Simulation summary

## β-Ga2O3 (space group C2/m), In on Ga's site next to interstitial O, charge -1, spin 1/2, on the Ga site with 6 O at a mean 2.00 Å, about C1 symmetry
HSE06 hybrid DFT results
remark: this charge is never the stable one
combined contribution of all gallium atoms to the net spin magnetisation: -0.02 electrons
combined contribution of all indium atoms to the net spin magnetisation: -0.01 electrons
combined contribution of all oxygen atoms to the net spin magnetisation: 1.03 electrons